PBEsol on r2SCAN+rVV10 geometries run on (Sr_Hf, V_O) defect pair at the 180° domain wall parallel to (100) in the polar orthorhombic Pca2₁ phase of Hf₀.₅Zr₀.₅O₂, tetragonal displacement pattern reversed, zero shift between polar layers, layered cation ordering alternating along the c axis, defect pair with q = 0 at (0, 0, 0) and (0.25, -0.25, 0.25) in nonpolar parent coordinates, O site of coordination number 3, areal pair density 1/(51 Å²) on the wall (remark: not checked against measurements; the wall slides freely from some places) finished: binding energy to the wall (positive if they attract) = 1.156 eV
r2SCAN on r2SCAN+rVV10 geometries run on In-for-Al substitution at the (213̄0) 180° domain wall of wurtzite-structure AlN, IDB* with kinks 2.5 u.c. apart, migration step = shift of the existing kinks, q = 0, A_wall = 123 Å² per defect (remark: not checked against measurements) finished: binding energy to the wall (positive if they attract) = 0.026 eV, size of its energy difference between the two domains = 0.000 eV